compound	system	method	remark	result
gaseous NbFCl⁻	triplet, anion of: chlorofluoroniobium	ωB97X-D3(BJ)	a ground state's spin is unsure	R_Nb–F 1.920 Å; R_Nb–Cl 2.365 Å; ∠Cl–Nb–F 180 deg
gaseous NbF4(NHMe)⁺	doublet, cation of: tetrafluoro(methylamido)niobium	ωB97X-D3(BJ)	the ion is at best metastable	center–ligand internuclear distance R(Nb–F) 1.812 Å; R_Nb–N 2.266 Å; smallest F–Nb–F valence angle 97 deg; largest F–Nb–F bond angle 120 deg; smallest angle between Nb–F and Nb–N bonds at the same Nb atom 81 deg; widest F–Nb–N angle 178 deg